Simulation summary

Within r²SCAN, Mo (space group Im-3m) (under uniaxial tension along [111], all other stress components relaxed) is found to have a true stress at 15% elongation of 24.9 GPa, a true stress at 17.5% elongation of 27.8 GPa and a true stress at 20% elongation of 30.0 GPa.
The reaction O-[C3H9Si]* + MoCl5 → O-MoCl4* + [C3H9Si]Cl at a full inhibitor layer of (dimethylamino)trimethylsilane (bound by SiMe3(NMe2) + H* → SiC3H9* + C2H7N; 2.5 per nm²), less one molecule per cell, on disordered RuO2 layer on Ru(0001), with 3.8 OH per nm² (a model of ruthenium's native oxide) (1.57 nm² surface unit cell) was studied in r2SCAN+rVV10 (remark: a surface atom is drawn up, over an unknown barrier; an unconfirmed saddle; one patch of a glass that a learned potential made; other bonds change too), where its Si–Cl distance of the forming or breaking bond in the activated complex equals 2.35 angstrom, its Mo–O distance of the forming or breaking bond in the activated complex equals 1.84 angstrom, its Si–O distance of the forming or breaking bond in the activated complex equals 2.26 angstrom and its Mo–Cl distance of the forming or breaking bond in the activated complex equals 2.51 angstrom.
Within ωB97M-V//PBE0-D3(BJ), the gas-phase reaction Zr(MeCp)Br3 → Zr(MeCp)Br2 + Br (remark: not checked against measurements) is found to have a reaction enthalpy for bond cleavage at 298 K of 379.7 kJ mol⁻¹, a ΔrG (298 K, 1 bar) of 336 kJ mol⁻¹, a ΔrG (500 K, 1 bar) of 305 kJ mol⁻¹ and a ΔrG (700 K, 1 bar) of 275 kJ mol⁻¹.
the gas-phase ion-pair formation e⁻ + GeCl2(NMe2) → GeCl2⁻ + NMe2⁺ + e⁻ was studied in r2SCAN-D4//ωB97X-D3(BJ) (remark: not checked against measurements; a ground state's spin is unsure; the ion is taken intact, though it has a lower isomer), where its minimum energy thermochemically required for the reaction at 0 K equals 8.35 eV.
Within ωB97M-V//ωB97X-D3(BJ), gaseous SeO2Br (name: bromodioxoselenium) (remark: spin-contaminated) is found to have an E(cation, rearranged minimum) − E(cation, neutral geometry) of -2.07 eV.
gaseous Si(NH2)(OMe)⁺ (doublet, cation of: amido(methoxo)silicon) was studied in ωB97X-D3(BJ), where its q_Hirshfeld(Si) equals 0.77 e, its net Hirshfeld charge on the amido (NH2) group equals 0.14 e, its methoxy group Hirshfeld charge q(OMe) equals 0.09 e, its spin population (Hirshfeld) of the silicon atom equals 0.75, its Hirshfeld spin population of the amido group equals 0.10 and its Hirshfeld α − β electron population of the CH3O fragment equals 0.15.
Within r2SCAN+rVV10, the reaction SnCl4(g) → SnCl3* + Cl* (dissociative adsorption) at the two atoms of the upper terrace's last dimer (bare Si and bare Si) on otherwise H-covered Si(001)-2×1 with rebonded SB steps (4.73 nm² cell) (remark: a bare dimer is flat rather than buckled in some state) is found to have a Sn–Si distance for the bond formed in the reaction, in the product of 2.57 angstrom and a Cl–Si distance for the bond formed in the reaction, in the product of 2.08 angstrom.
Within PBEsol + transition-state theory with r2SCAN vibrations, Ru2Si (space group Pnma) (0.2 at.% excess Ru) (remark: the same calculation in r2SCAN missed its lab check on diffusion in compounds; a lower path may exist) is found to have an Arrhenius activation energy of the c-axis mass-transport diffusion coefficient of complete formula units (not a tracer coefficient) at 300 °C of 4.65 eV, a lg(D∥c/(cm²/s)) for net, non-tracer transport of complete formula units, T = 100 °C of -60.1, a lg(D∥c/(cm²/s)) for net, non-tracer transport of complete formula units, T = 300 °C of -38.5 and a lg(D∥c/(cm²/s)) for net, non-tracer transport of complete formula units, T = 400 °C of -32.4.